Simulation summary

amorphous HfO2 with 6.7×10¹⁴ OH/cm², reaction [C6H5O3P]H* + HfCl4 → [C6H5O3P]HfCl3* + HCl at a full inhibitor layer of phenylphosphonic acid (bound by PhPO3H2 + OH* → PC6H5O3* + H* + H2O; 3.3 per nm²), less one molecule per cell,, 1.19 nm² periodic slab, gas held at 10 Pa by transition-state theory on ωB97M-V//r²SCAN+rVV10 (remark: not checked against measurements; one patch of a glass that a learned potential made; with estimated vibrations) -> Arrhenius activation energy for reaction from the adsorbed state (250 °C) 0.76 eV, log10 of the first-order rate constant for reaction of the adsorbed species, in s⁻¹, at 250 °C 5.8, log10 kr (reverse reaction, kr in s⁻¹) at 250 °C 9.5, Ea for desorption of the gaseous product (Arrhenius, 250 °C) 0.30 eV, log10 k in s⁻¹ for the product desorption step at 250 °C 13.0, log10 of the reactive sticking coefficient at 250 °C 0.0